Simulation summary

Ca<sub>3</sub>MoO<sub>6</sub> (space group R-3, rhombohedral) by r2SCAN with spin–orbit coupling -> r2SCAN band gap with spin-orbit coupling 2.98 eV